1. Ga2Al5Sb7 (R3m): SevenNet-l3i5 (machine-learned potential) compression modulus 39 GPa
2. KCaSn2O6 (Cmmm): SevenNet-0 (machine-learned potential) compression modulus 125 GPa
3. Li4WO5 (I4): SevenNet-l3i5 (machine-learned potential) compression modulus 68 GPa
4. LaNiNb2O7I (P4/mmm): MACE-MPA-0 (machine-learned potential) compression modulus 140 GPa
5. CaCu6Si2 (P4/mmm): r²SCAN compression modulus 119 GPa
6. CePdSi (P63/mmc): SevenNet-0 (machine-learned potential) compression modulus 101 GPa
7. In2SbSe (R-3m): PET-OMat-S (machine-learned potential) compression modulus 48 GPa
8. Ba2CoZnN (P4/mmm): HSE06 compression modulus 56 GPa